DFT results

formula, space group, system, functional, remark, highest saddle-point energy along the Be diffusion path relative to bulk Be [eV]
Zr, P63/mmc, Be interstitial migration, optB86b-vdW on r2SCAN geometries, not checked against measurements, 1.99